DFT results

According to DFT (PBEsol), TiO₂:Er,F (rutile, 1 Er_Ti + 1 F_O in 8 f.u.) (minimum-energy configuration among those examined, no residual stress, sp. gr. Cm, rutile parent-cell axes (a ≤ b)) (remark: not checked against measurements; functionals disagree on how polar it is; undoped rutile TiO2 comes out much too soft; includes local shifts around the defects) has a mean Ti polar displacement along the a axis of 0.051 Å, a mean polar off-centring of titanium along the b axis of 0.051 Å, an average c-axis polar displacement of titanium atoms of 0.005 Å and an ionic contribution to the polarization based on formal charges of 13.1 μC cm⁻².
According to DFT-LDA, perovskite CaTiO₃ with 1 Ga and 1 Ta both substituting for Ti per 8 formula units (lowest-energy config. found, stress = 0, SG P1, pseudocubic a ≤ b ≤ c) (remark: not checked against measurements; includes local shifts around the defects) has a mean Ti polar displacement along the a axis of 0.004 Å, a mean polar off-centring of titanium along the b axis of 0.001 Å and an average c-axis polar displacement of titanium atoms of 0.012 Å.
According to r2SCAN+rVV10, defective rutile TiO₂ with 4 Ti substituted by V and 1 additional Ti atom removed in a cell of 12 formula units (lowest-energy configuration found, relaxed to zero stress, space group P1, parent rutile axes with a ≤ b) (remark: not checked against measurements; another form of the cell is lower in this method; undoped rutile TiO2 comes out much too soft; includes local shifts around the defects) has a mean Ti polar displacement along the a axis of 0.015 Å, a mean polar off-centring of titanium along the b axis of 0.060 Å and an average c-axis polar displacement of titanium atoms of 0.039 Å.
At the DFT-LDA level, an anatase TiO₂ supercell of 16 formula units with 1 Be and 1 W substituting for Ti (lowest-energy configuration found, zero stress, space group P1, axes of the ideal anatase cell with a ≤ b) (remark: not checked against measurements; includes local shifts around the defects) shows a mean Ti polar displacement along the a axis of 0.007 Å, a mean polar off-centring of titanium along the b axis of 0.013 Å and an average c-axis polar displacement of titanium atoms of 0.010 Å.
At the DFT-LDA level, C-doped BaTiO₃ perovskite (1 C replacing Ti per 8 f.u.) (relaxed to zero stress, R3m symmetry, referred to the pseudocubic cell with a ≤ b ≤ c) (remark: not checked against measurements; functionals give different forms of the perovskite cell; includes local shifts around the defects) shows a mean Ti polar displacement along the a axis of 0.094 Å, a mean polar off-centring of titanium along the b axis of 0.094 Å and an average c-axis polar displacement of titanium atoms of 0.094 Å.
At the DFT (PBEsol) level, a SrTiO₃–SrHfO₃ perovskite superlattice with (001) orientation (3/1 superlattice, fully relaxed, space group Pc, pseudocubic axes with a ≤ b) (remark: not checked against measurements; functionals disagree on how polar it is; its symmetry isn't settled; omits the quantum motion that keeps real SrTiO3 non-polar) shows a mean Ti polar displacement along the a axis of 0.090 Å, a mean polar off-centring of titanium along the b axis of 0.090 Å and an average c-axis polar displacement of titanium atoms of 0.007 Å.